Computed values

r2SCAN+U predicts that trirutile nickel tantalate has a net magnetic moment of 0.00 μB/atom.
DFT (r2SCAN) gives Mg3Co2O7 in P2/c a net magnetic moment of 0.00 μB/atom.